{"compound": "rhombohedral ScInS2", "space_group": "No. 166", "system": "Ni-on-Sc substitution (NiSc)", "method": "HSE06 hybrid DFT", "remark": "further charges may be stable", "(-/2-) level relative to the valence band maximum [eV]": 0.61, "(-/2-) level's depth below the conduction band minimum [eV]": 0.22}
{"compound": "MgTe1−xSex (x = 0.244)", "space_group": "No. 216", "system": "random alloy", "method": "HSE06 hybrid DFT", "X-valley bandgap measured from the VBM [eV]": 3.51}
{"compound": "tetragonal BaLa2ZnS5", "space_group": "No. 140", "system": "F-on-S substitution (FS), site 4c at 0 0 0", "method": "r2SCAN with HSE06 band edges", "(+/0) level relative to the valence band maximum [eV]": 2.32, "(+/0) level's depth below the conduction band minimum [eV]": 0.02}
{"compound": "triclinic Cu4Mo5O17", "space_group": "No. 2", "system": "(1-10) slab, outermost layer O, subsurface Cu, O and 2 O", "method": "r2SCAN meta-GGA", "outward relaxation of surface O atoms relative to the slab center [Å]": 0.29}
{"compound": "rhombohedral calcium zirconium trioxide (CaZrO3)", "space_group": "No. 167", "system": "(10-11) slab, outermost layer O, subsurface Zr, from the bulk band edges", "method": "r2SCAN meta-GGA", "IP [eV]": 6.91}
{"compound": "Pd2OCl2", "space_group": "I41/amd", "system": "(101) surface, ending in half a plane of Pd over Cl", "method": "r2SCAN meta-GGA", "surface energy [J m-2]": 0.66}
{"compound": "rhombohedral magnesium orthovanadate (Mg3V2O8)", "space_group": "No. 166", "system": "O interstitial (O_{i})", "method": "r2SCAN with HSE06 band edges", "number of unpaired electrons (q = +3)": 1, "number of unpaired electrons (q = +1)": 1, "number of unpaired electrons (q = 0)": 0.00, "number of unpaired electrons (q = -1)": 1, "number of unpaired electrons (q = -2)": 0.00}
{"compound": "cubic Mn2Al3", "space_group": "No. 213", "system": "dilute Au solute", "method": "r2SCAN meta-GGA", "remark": "it replaces Al", "enthalpy of solution at saturation [eV]": 0.62, "solute relaxation volume [Å³ per solute atom]": 3.8}
{"compound": "tetragonal LiBiO2", "space_group": "No. 129", "method": "r2SCAN+rVV10", "energy above the convex hull [meV per atom]": 61, "E_coh [eV atom⁻¹]": 4.04, "density [g/cc]": 7.50, "ΔE_f with SOC [eV atom⁻¹]": -1.482}
{"compound": "AgNiF5", "space_group": "C2/c", "system": "(010) surface, ending in half a plane of F over 3 F, from the bulk band edges", "method": "r2SCAN+U", "IP [eV]": 9.13}
{"compound": "orthorhombic Li2Nd2Si3", "space_group": "No. 63", "system": "(010) slab, outermost layer a half-occupied layer of Nd, subsurface 2 Si", "method": "r2SCAN meta-GGA", "work function φ [eV]": 2.20}
{"compound": "tetragonal Ag2ZnSiSe4", "space_group": "No. 82", "system": "Ag-on-Zn antisite (AgZn)", "method": "r2SCAN with HSE06 band edges", "number of unpaired electrons (q = 0)": 1, "number of unpaired electrons (q = -1)": 0.00}
{"compound": "15R-zinc monosulfide", "system": "(11-20) slab, outermost layer ZnS, subsurface ZnS", "method": "r2SCAN meta-GGA", "scalar surface stress ½ Tr f (positive if tensile) [N/m]": 0.2}
{"compound": "monoclinic BaSrGeS4", "space_group": "No. 11", "system": "S vacancy defect (VS), site 4f at 0.5 0.01 0.25", "method": "r2SCAN+rVV10 with HSE06 band edges", "remark": "further charges may be stable; By its imaginary polar vibration the perfect crystal would distort at 0 K, and these numbers are for the undistorted form", "zero-phonon transition energy for electron capture by the q = +2 defect [eV]": 2.13, "reorganization energy for electron capture by the q = +2 defect [eV]": 1.52, "mean phonon energy ħω for electron capture at q = +2 [meV]": 18, "HR factor S, lower limit (e⁻ capture, charge state +2)": 84.2, "classical barrier height E_b for radiationless electron capture at defect charge +2 [eV]": 0.06}
{"compound": "triclinic C10H4O4Pb", "space_group": "No. 2", "system": "(001) slab, outermost layer Pb (out of PbO), subsurface O (out of HO), H (out of HO), O (out of PbO) and C", "method": "r2SCAN+rVV10", "scalar surface stress ½ Tr f (positive if tensile) [N/m]": 0.2}
{"compound": "monoclinic GdBiO4", "space_group": "No. 15", "system": "(010) slab, outermost layer 2 O, subsurface Gd, from the bulk band edges", "method": "HSE06 hybrid DFT", "IP [eV]": 8.59}